Simulation summary

isolated Nb atom adsorbed at the B-type ledge of Ir(111) (triangular microfacet geometry) by transition-state theory on RPBE with r2SCAN+rVV10's prefactor (remark: the same calculation in r2SCAN+rVV10 missed its lab check on barriers) -> jump rate per path parallel to the step at its foot, 25 °C 11 s⁻¹, jump rate per path parallel to the step at its foot, 100 °C 2000 s⁻¹, jump rate per path parallel to the step at its foot, 250 °C 720000 s⁻¹, jump rate per path parallel to the step at its foot, 400 °C 1.9e+07 s⁻¹
a single In adatom at a close-packed step of Au(100) by transition-state theory on r2SCAN+rVV10 (remark: this method missed its lab check on barriers) -> jump rate per path parallel to the step at its foot, 25 °C 2.1e+07 s⁻¹, jump rate per path parallel to the step at its foot, 100 °C 2.2e+08 s⁻¹, jump rate per path parallel to the step at its foot, 250 °C 3.3e+09 s⁻¹, jump rate per path parallel to the step at its foot, 400 °C 1.5e+10 s⁻¹
isolated Ag adatom on Re(0001) at an A step (square microfacet) by transition-state theory on RPBE with r2SCAN+rVV10's prefactor (remark: the same calculation in r2SCAN+rVV10 missed its lab check on barriers) -> jump rate per path parallel to the step at its foot, 25 °C 7.1e+07 s⁻¹, jump rate per path parallel to the step at its foot, 100 °C 6.2e+08 s⁻¹, jump rate per path parallel to the step at its foot, 250 °C 7.2e+09 s⁻¹, jump rate per path parallel to the step at its foot, 400 °C 2.8e+10 s⁻¹
single Au adatom at a close-packed step of Ni(100) by transition-state theory on r2SCAN+rVV10 with RPBE's prefactor (remark: this method missed its lab check on barriers) -> jump rate per path parallel to the step at its foot, 25 °C 2.6e+07 s⁻¹, jump rate per path parallel to the step at its foot, 100 °C 2.5e+08 s⁻¹, jump rate per path parallel to the step at its foot, 250 °C 3.2e+09 s⁻¹, jump rate per path parallel to the step at its foot, 400 °C 1.3e+10 s⁻¹
a single In adatom at an A step (with a square microfacet) of Ag(111) by transition-state theory on r2SCAN+rVV10 (remark: this method missed its lab check on barriers) -> jump rate per path parallel to the step at its foot, 25 °C 6e+08 s⁻¹, jump rate per path parallel to the step at its foot, 100 °C 3.1e+09 s⁻¹, jump rate per path parallel to the step at its foot, 250 °C 2e+10 s⁻¹, jump rate per path parallel to the step at its foot, 400 °C 5.5e+10 s⁻¹
isolated Au atom adsorbed at the B-type ledge of Pd(111) (triangular microfacet geometry) by transition-state theory on r2SCAN+rVV10 with PBEsol's prefactor (remark: this method missed its lab check on barriers; the slab's magnetism may be an artefact) -> jump rate per path parallel to the step at its foot, 25 °C 5400 s⁻¹, jump rate per path parallel to the step at its foot, 100 °C 270000 s⁻¹, jump rate per path parallel to the step at its foot, 250 °C 2.4e+07 s⁻¹, jump rate per path parallel to the step at its foot, 400 °C 2.8e+08 s⁻¹
isolated Sn adatom on Hf(0001) at an A step (square microfacet) by transition-state theory on PBEsol (remark: the same calculation in r2SCAN+rVV10 missed its lab check on barriers) -> jump rate per path parallel to the step at its foot, 25 °C 5.8e+06 s⁻¹, jump rate per path parallel to the step at its foot, 100 °C 7.5e+07 s⁻¹, jump rate per path parallel to the step at its foot, 250 °C 1.4e+09 s⁻¹, jump rate per path parallel to the step at its foot, 400 °C 6.9e+09 s⁻¹
isolated Ni adatom on Os(0001) at an A step (square microfacet) by transition-state theory on PBEsol with r2SCAN+rVV10's prefactor (remark: the same calculation in r2SCAN+rVV10 missed its lab check on barriers) -> jump rate per path parallel to the step at its foot, 25 °C 0.00027 s⁻¹, jump rate per path parallel to the step at its foot, 100 °C 0.56 s⁻¹, jump rate per path parallel to the step at its foot, 250 °C 3500 s⁻¹, jump rate per path parallel to the step at its foot, 400 °C 450000 s⁻¹